Simulation summary

crystal & symmetry & method & result \\
\hline
Zn$_4$RbSbO$_7$ & P6$_3$mc & DFT-r2SCAN & Zn–O nearest-neighbor distance 1.91 Å; Sb–O nearest-neighbor distance 2.01 Å; Rb–O nearest-neighbor distance 3.06 Å \\
Ni$_7$Zr$_3$As$_4$ & C2/m & DFT-r2SCAN & Ni–As nearest-neighbor distance 2.34 Å; Zr–Ni nearest-neighbor distance 2.68 Å; Zr–As nearest-neighbor distance 2.75 Å \\